When Na2BF5 (I41/amd, #141) is calculated with PET-MAD-S 1.6 (machine-learned potential), the elastic stiffness constant C44 is 23.09 GPa, the highest zone-center phonon frequency of the computed cell is 1069 cm⁻¹, the Hill-averaged Poisson ratio is 0.283, the polycrystalline P-wave velocity is 5.061 km s⁻¹, the transverse sound velocity v_t of the polycrystalline aggregate is 2.786 km s⁻¹ and the Debye temperature from elastic constants is 391.5 K.